{"compound": "LaFe2Si", "space_group": "R-3m", "system": "(11-20) surface, 8.1 Å film", "method": "optPBE-vdW", "remark": "doubtful: it includes the strain energy of another functional's geometry", "surface energy σ [J/m²]": 1.64}
{"compound": "tetragonal MgLa2Al", "space_group": "P4/mmm", "system": "(110) surface plane, film thickness 10.7 Å", "method": "PBEsol", "surface energy σ [J/m²]": 0.91}
{"compound": "RbAuTe", "space_group": "P63/mmc", "system": "(11-20) surface, 4.7 Å film", "method": "PET-OMat-S (machine-learned potential)", "surface energy σ [J/m²]": 0.06}
{"compound": "DyFe4Si2", "space_group": "P42/mnm", "system": "(100) surface, 7.0 Å film", "method": "SevenNet-0 (machine-learned potential)", "surface energy σ [J/m²]": 1.78}